BEEF-vdW run on CdSe5Sn5Te (space group Cm) finished: me* = 0.20 m_0
r²SCAN+D3(BJ) run on 1T-tin disulfide, two-dimensional structure, N = 2 layers finished: me* = 0.39 m_0
AM05 run on AlAsO4 (space group P21) finished: me* = 0.62 m_0
r2SCAN run on Ca3Ga3HfIr3Ti2 (space group Imm2) (remark: doubtful) finished: me* = 0.97 m_0
r²SCAN+D4 run on AgBr2I (space group C2/m) (remark: doubtful) finished: me* = 0.44 m_0
r2SCAN run on Cd2SnGeP3As (space group P1) finished: me* = 0.06 m_0
r²SCAN-L run on BeMgP4Si2 (space group I-4) finished: me* = 0.40 m_0
GLLB-SC run on CaCdC4N4S4 (space group C2) (remark: doubtful) finished: me* = 1.82 m_0
PBEsol run on AgHgPS4 (space group I-4) finished: me* = 0.24 m_0
TASK run on CdHg3Se3Te (space group R3m) finished: me* = 0.03 m_0
r2SCAN run on CdMg2Se4Zn (space group Cm) finished: me* = 0.17 m_0
EV93 run on Cd4SeTe3 (space group Amm2) finished: me* = 0.11 m_0